Calculated properties

Compound & Symmetry & Theory & Result \\
\hline
Al$_{2}$GaYN$_{4}$ & Pm & DFT-PBEsol & reciprocal of the direction-averaged inverse hole effective mass 2.282 m_0; Voigt–Reuss–Hill shear modulus 64.03 GPa; E$_{VRH}$ 169.9 GPa; isotropic Poisson ratio (VRH) 0.327; longitudinal wave velocity of the polycrystalline aggregate 7.435 km s⁻¹ \\
Ga$_{2}$Zn$_{2}$O$_{5}$ & P6$_{3}$/mmc & SevenNet-l3i5 (machine-learned potential) & E$_{f}$ -1.63 eV/atom \\